DFT results

Al1 Co7 (space group #225) by WC -> D(E) averaged from about 0.2 eV below to about 0.2 eV above EF 1.298 states/eV per atom, spin polarization around the Fermi energy -68.42 %, highest spin moment of any atom 1.645 Bohr magnetons